Calculated properties

Formula & Space group & System & Method & Remark & Substitution energy [eV] \\
\hline
Mn2Ni3Si & P6_3/mmc & Ge atom occupying a Si lattice site, substitution level 1/6 & HSE06 & - & 0.56 \\
Hf3GeCN & P-3m1 & As atom occupying a Ge lattice site, substitution level 1/6 & r2SCAN+D3(BJ) & - & -0.29 \\
Ru2Al3 & I4/mmm & Na atom occupying a Ru lattice site, substitution level 1/10 & MACE-MPA-0 (machine-learned potential) & - & 3.14 \\
TaW3Se6Te2 & P3m1 & As atom occupying a Se lattice site (site 6 of 6), substitution level 1/18 & r2SCAN+rVV10+SOC & doubtful: it includes the strain energy of another functional's geometry & 1.38 \\